Calculated properties

DFT-r2SCAN gives diffusion of the interstitial C along the coincidence interface of Al3Sc(111) with N-terminated wurtzite AlN(000-1) (matched at 4:13 surface cells, rotated by 13.9°, AlN strained by 3.2% and 3.2%) (remark: this method missed its lab check; an idealized interface) a migration barrier (along [10-1]) of 1.58 eV, a migration barrier (along [-12-1]) of 1.58 eV, a migration barrier in the easiest direction minus the bulk's of -0.40 eV and a migration barrier in the easiest direction minus the bulk's, plus the segregation energy of -1.72 eV.
HISS predicts that interstitial Ta in alpha-Al2O3 (R-3c) (net spin 0 μB at charge +3 and 1 μB at charge +2, in a metastable form at charge +2) (remark: one charge is never the lowest (negative U); it has rearranged away from the named sites; such values missed their lab check) has a relaxation energy (charge +3, from the geometry of charge +2) of 1.19 eV, a Huang Rhys factor (charge +3, from the geometry of charge +2) of 17, an effective phonon energy (charge +3, along the +3/+2 configuration coordinate) of 61 meV, a relaxation energy (charge +2, from the geometry of charge +3) of 1.17 eV, a Huang Rhys factor (charge +2, from the geometry of charge +3) of 17 and an effective phonon energy (charge +2, along the +3/+2 configuration coordinate) of 60 meV.
DFT-HSE06 gives Ga on Ge's site next to interstitial Li in diamond-cubic Ge (Fd-3m) (at the measured lattice, charge 0, C3v symmetry) a bond length Li-Ga (at the defect, 64-site cell, one k-point) of 2.480 Å.
r2SCAN+rVV10 with HSE06 band edges gives a substitutional Se impurity at the O site (SeO) in alpha-MoO₃ (No. 62) (on the 4c site with 1 Mo neighbours at a mean 1.67 Å) (remark: a lower state may be missing; a further charge may be stable) a highest stable charge of 6 e and a lowest stable charge of 0.00 e.
rev-vdW-DF2//r2SCAN+rVV10 predicts that the reaction O-AlEt2* + OH → O-AlEt(OH)* + Et (ligand's substitution by a radical; following O-H* + AlEt3 → O-AlEt2* + C2H6; the grafted Al is bonded to one O and one OH of the surface) on α-cristobalite SiO2(101) with 4.9 single silanols per nm² (1.63 nm² cell) (remark: not checked against measurements) has a transition-state energy (relative to the separated reactants) of -2.76 eV, a reverse barrier (from the adsorbed products) of 0.05 eV and an overall barrier (largest rise from any state to a later one, desorption included) of 0.36 eV.
DFT-HSE06 gives a substitutional Os impurity at the Zn site (OsZn) in wurtzite ZnO (No. 186) (charge +1, spin 3/2, about Cs symmetry, nucleus: Zn with 4 O at 1.95 to 1.97 Å, 3.53 Å from the atom with the most spin, mean of 2 alike) (remark: the ground state is unsure) a quadrupole coupling eQVzz/h of ⁶⁷Zn of -3.45 MHz, a field-gradient asymmetry η of 0.84, a net spin on the atom (in its Voronoi cell) of 0.007 electrons, a net s spin on the atom (in its PAW sphere) of 0.002 electrons, a net p spin on the atom (in its PAW sphere) of 0.002 electrons and a net d spin on the atom (in its PAW sphere) of 0.002 electrons.
LAK on r2SCAN geometries predicts that an O atom (bonded to 1 In and 2 Ga; 3.17 Å from the defect) at an O vacancy (charge +2; the missing O was bonded to 1 In and 2 Ga; nearest metals Ga at 2.1 Å, In at 2.1 Å, Ga at 2.2 Å, Ga at 2.6 Å and Ga at 3.4 Å) in amorphous In-Ga oxide (In:Ga = 1:2) (remark: such values missed their lab check; a learned potential made the glass) has a quadrupole coupling C_Q of ¹⁷O of 4.01 MHz.
r2SCAN+rVV10 predicts that the reaction Si-Si + H2 → Si-H + H-Si of one molecule with one Si-Si bond in amorphous hydrogenated silicon-rich nitride (SiN:H) with 13 atomic percent hydrogen (simulation cell Si₅₂N₅₆H₁₆) (at one 2.37 Å bond picked as typical, with the attacked Si bonded to 1 H, 2 N and 1 Si, and the leaving Si to 2 N and 2 Si at angles of 105°, 115° and 124° to the bond, at the transition state) (remark: the glass is a bond-switching model; other bonds change too; the highest of 2 saddles; a higher saddle may lie on the way) has a distance from the attacked Si to the leaving Si of 2.47 Å, a distance from the attacked Si to the molecule's attacking H of 1.92 Å, a distance from the molecule's attacking H to the transferred H of 0.86 Å and a distance from the leaving Si to the transferred H of 2.67 Å.
a mean-field microkinetic model on optB88-vdW//rev-vdW-DF2 (worse than guessing on published processes) gives Pt deposition on an Pt(111) substrate by thermal ALD with sequential exposures to Pt(CH₃)₂(CO)₂ and then H₂O (doses: 10 Pa for 2 s then 100 Pa for 10 s, with 5 s purges) (remark: this model missed its lab check; the model has no sink for the precursor's carbon, so any that stays limits growth; saturation is unsure, as dense layers rebuild the surface; self-limited growth, with solid C favoured) a net Pt growth per cycle (200 °C) of 0.44 atoms/nm² and a net Pt growth per cycle (300 °C) of 3.1 atoms/nm².
HSE06 on r2SCAN geometries predicts that an O atom (bonded to 4 Zn; to 5 Zn without the defect; 2.90 Å from the defect) at an O vacancy with one H 2.4 Å away (charge -1; as H on metal; the missing O was bonded to 1 Ga and 3 Zn; the metals nearest to the vacant site are Zn at 1.6 Å, Ga at 1.8 Å, Zn at 2.0 Å, Zn at 2.5 Å and Zn at 3.5 Å) in a-Ga-Zn-O (cation ratio Ga:Zn = 1:2) (remark: such values missed their lab check; a learned potential made the glass; metals trap two of the electrons, and in HSE06 such forms are almost never as stable as charge +1; the sign means little, as η is near 1) has a quadrupole coupling C_Q of ¹⁷O of -2.02 MHz.
TASK gives interstitial O near the interface of amorphous Al2O3 on amorphous InGaZn4O7 (6.7 Å into the amorphous InGaZn4O7 from interface 1, bonded to 2 O at charge +2, bonded to 1 Ga + 1 In + 2 Zn at charge -2) (remark: one site in one model; one charge is only metastable; the glass itself may hold the carrier; the same calculation in HSE06 missed its lab check) a transition level above valence band of amorphous InGaZn4O7 (+2/+1) of -0.31 eV and a transition level above valence band of amorphous InGaZn4O7 (+2/0) of -0.10 eV.
harmonic transition-state theory on RPBE//rev-vdW-DF2 gives *Mo(NH)(PF₃)₃ → *Mo(NH)(PF₃)₂ + *PF₃ on β-Mo₂N(001) (Mo/N-terminated) (remark: only an estimate, as no saddle converged) a log10 of the forward rate constant in s⁻¹ (200 °C) of 7.3, a log10 of the forward rate constant in s⁻¹ (300 °C) of 8.2, a log10 of the forward rate constant in s⁻¹ (400 °C) of 8.9 and a log10 of the backward rate constant in s⁻¹ (300 °C, per site at unit coverages) of 9.2.